Calculated properties

Calculations on a C dangling bond (backed by three Si) near the interface of SiO2 on the polar faces of 4H-SiC (model 4) (0.9 Å into the 4H-SiC from interface 2, the C face, (000-1), of 4H-SiC against SiO2) with HISS (remark: one site in one model; the same calculation in HSE06 failed its lab check) yield a thermodynamic charge-state transition energy (0/-1) measured from the valence band top of 4H-SiC of 2.11 eV.